Simulation summary

Formula, Space group, System, Functional, Remark, Result, measured
TaAu, P4/nmm, -, r2SCAN, -, DOS within ~0.2 eV of EF 0.992 states/eV per atom; average vF 3.009 10⁵ m/s; ħω_p (directional average) 4.600 eV; in-plane Drude plasma frequency 5.228 eV; ωp ∥ c 2.970 eV; ρ0λ averaged over transport directions 9.183 10⁻¹⁶ Ω m², -
Ga2MnBaGe, "P4/mmm, no. 123", +2.4% biaxial strain parallel to (100), PBEsol+DMFT, -, maximum long-time d-shell magnetic moment in the paramagnetic phase 0.482 μB; maximum instantaneous local moment of a d shell 2.065 μB; effective mass enhancement 1.366, -
SnBi12O20, "I23, no. 197", "uniaxial [111] strain of -3.6%, laterally clamped", r2SCAN, -, average nearest-neighbor distance ⟨dNN⟩ 2.078 Å; d_min(O–first shell) 1.954 Å; longest center-to-vertex distance in the O coordination polyhedron 2.246 Å, -
AlPS2Se2, C2, -, PBEsol, -, average volume per atom 23.8 Å^3/atom, -
AuGaO3, "Cmmm, no. 65", -, MS2, doubtful: it includes the strain energy of another functional's geometry, E_f -0.87 eV per atom, -
ZnSrBaTeO6, "Cm, no. 8", -, PBEsol, -, lattice parameter along the a axis 9.814 Å; lattice parameter b 5.678 Å; unit-cell parameter c 5.708 Å; theoretical density 6.587 g/cm³; average nearest-neighbor distance ⟨dNN⟩ 2.095 Å; conventional-cell β 125.5 °, -
CuAl, "P6/mmm, no. 191", "uniaxial [1-100] strain of +2.4%, laterally clamped", SevenNet-0 (machine-learned potential), -, strain energy per atom 4.210 meV per atom; uniaxial stress (tension positive) 3.526 GPa, -
Na2RbH3, "Immm, no. 71", under uniaxial strain of -0.75% in the [001] direction, PBEsol, without LO-TO splitting, highest Γ-point phonon frequency 913 cm^-1, -
AlW3Nb2, "R-3m, no. 166", -, PET-OMat-S (machine-learned potential), -, average volume per atom 17.2 Å^3/atom, -
Ba3SrC8, C2, +1.8% shear strain between [100] and [010], PBEsol, -, lowest zone-center optical phonon frequency (negative if imaginary) 47.45 cm^-1, -
KNbO3, Amm2, +0.8% biaxial strain in the (010) plane, PBEsol, -, strain energy per atom 1.691 meV per atom; average of the two in-plane principal stresses (tension taken as positive) 2.597 GPa, -
InCd2AgS4, "I-42m, no. 121", pressure: 1.5 GPa, GW (G0W0@HSE06), -, "calculated direct gap Eg,dir 2.030 eV", -
Nb2ZrHfGe2, "I4mm, no. 107", -, OFR2, doubtful: it includes the strain energy of another functional's geometry, E_f -0.70 eV per atom, -
GaAl2PO7, "Cm, no. 8", -, r2SCAN, -, E_f -2.77 eV per atom, -
silicon-III, -, pressure: 4 GPa, PET-OMAD-S (machine-learned potential), -, Hill shear modulus 24.99 GPa; VRH Young's modulus 69.35 GPa; single-crystal elastic constant C11 164.2 GPa; single-crystal elastic constant C12 72.26 GPa; single-crystal elastic constant C44 16.21 GPa; isotropic Poisson ratio (VRH) 0.388, "Si (Fd-3m) at ambient pressure: shear modulus = 67 GPa (polycrystal, 298 K); Si (phase not stated) at ambient pressure: Young's modulus = 165 GPa (melt-infiltrated phase in SiC/SiC composite matrix, nanoindentation), Poisson's ratio = 0.22 (single crystal, listed for {111} silicon)"
Al2Ag2STe2Se, "C2, no. 5", -, PBEsol, doubtful, harmonic mean of the directional hole effective masses 0.362 m_e, -